Computed values

## orthorhombic CsSiB₃O₇ in Pna2₁, no. 33
r2SCAN meta-GGA results
n(O 2p) per atom summed over filled states: 5.0
centre of gravity of the occupied O 2p states with respect to the top of the valence band: -2.91 eV

## orthorhombic Y₂Ni₂SiC in Immm, no. 71
r2SCAN meta-GGA results
n(C 2p) per atom summed over filled states: 3.5
occupied C 2p band centre relative to E_F: -3.68 eV

## La2RhIn in Pnma
r2SCAN meta-GGA results
n(La 5d) per atom summed over filled states: 2.1
occupied La 5d band centre relative to E_F: -1.90 eV
n(La 4f) per atom summed over filled states: 0.2
occupied La 4f band centre relative to E_F: -1.75 eV
n(Rh 4d) per atom summed over filled states: 8.3
occupied Rh 4d band centre relative to E_F: -2.57 eV

## orthorhombic MnPd₁₄Zn in Amm2, no. 38
r2SCAN meta-GGA results
n(Mn 3d) per atom summed over filled states: 5.4
occupied Mn 3d band centre relative to E_F: -2.96 eV
n(Pd 4d) per atom summed over filled states: 9.3
occupied Pd 4d band centre relative to E_F: -2.56 eV
n(Zn 3d) per atom summed over filled states: 10
occupied Zn 3d band centre relative to E_F: -7.06 eV

## CaLa2In in P4/mmm
r2SCAN meta-GGA results
n(La 5d) per atom summed over filled states: 2.4
occupied La 5d band centre relative to E_F: -1.02 eV
n(La 4f) per atom summed over filled states: 0.1
occupied La 4f band centre relative to E_F: -0.68 eV
n(In 5s) per atom summed over filled states: 1.3
occupied In 5s band centre relative to E_F: -5.14 eV

## monoclinic La₂MnTiS₆ in P2₁/c, no. 14
r2SCAN meta-GGA results
n(S 3p) per atom summed over filled states: 4.8
centre of gravity of the occupied S 3p states with respect to the top of the valence band: -2.74 eV

## triclinic Cu₂V₆O₁₅ in P1̄, no. 2
r²SCAN+U results
n(Cu 3d) per atom summed over filled states: 9.5
occupied Cu 3d band centre relative to E_F: -1.42 eV
n(V 3d) per atom summed over filled states: 2.9
occupied V 3d band centre relative to E_F: -4.87 eV
n(O 2p) per atom summed over filled states: 4.8
occupied O 2p band centre relative to E_F: -4.79 eV

## C36 ZrFe₂
r2SCAN meta-GGA results
n(Zr 4d) per atom summed over filled states: 3.2
occupied Zr 4d band centre relative to E_F: -2.29 eV
n(Fe 3d) per atom summed over filled states: 6.7
occupied Fe 3d band centre relative to E_F: -2.57 eV

## MgHfMoO6 in P42nm
r2SCAN meta-GGA results
n(Hf 5d) per atom summed over filled states: 1.6
centre of gravity of the occupied Hf 5d states with respect to the top of the valence band: -3.59 eV
n(Mo 4d) per atom summed over filled states: 3.3
centre of gravity of the occupied Mo 4d states with respect to the top of the valence band: -4.70 eV
n(O 2p) per atom summed over filled states: 4.9
centre of gravity of the occupied O 2p states with respect to the top of the valence band: -2.62 eV

## tetragonal LaMnNiGe₂ in I4̄m2, no. 119
r2SCAN meta-GGA results
n(Ni 3d) per atom summed over filled states: 8.9
occupied Ni 3d band centre relative to E_F: -1.79 eV
n(Ge 4s) per atom summed over filled states: 1.4
occupied Ge 4s band centre relative to E_F: -9.01 eV
n(Ge 4p) per atom summed over filled states: 3.1
occupied Ge 4p band centre relative to E_F: -3.03 eV

## urea (CH4ON2) in P-421m
r²SCAN+rVV10 results
n(C 2p) per atom summed over filled states: 1.7
centre of gravity of the occupied C 2p states with respect to the top of the valence band: -5.84 eV
n(H 1s) per atom summed over filled states: 0.5
centre of gravity of the occupied H 1s states with respect to the top of the valence band: -7.42 eV
n(O 2p) per atom summed over filled states: 4.8
centre of gravity of the occupied O 2p states with respect to the top of the valence band: -2.49 eV

## La4AuPTe2 in P2/m
r²SCAN+rVV10 results
n(La 5d) per atom summed over filled states: 2.1
n(La 4f) per atom summed over filled states: 0.2
occupied La 4f band centre relative to E_F: -2.38 eV
n(Au 5d) per atom summed over filled states: 9.5
occupied Au 5d band centre relative to E_F: -5.14 eV
n(P 3p) per atom summed over filled states: 3.8